Si2N2O (Cmc21), F(O)-V(Si) pair, charge -2, spin 1/2, about C1 symmetry, nucleus: N with 2 Si at 1.68 Å, with the most spin / PBEsol on HSE06 geometries / ¹⁴N isotropic hyperfine coupling constant 38.5 MHz / ¹⁴N anisotropic hyperfine constant b (A∥ = a + 2b) 28.8 MHz / ¹⁴N quadrupole coupling constant e²qQ/h 3.82 MHz / N↑ − N↓ in the atom's Voronoi cell 0.618 electrons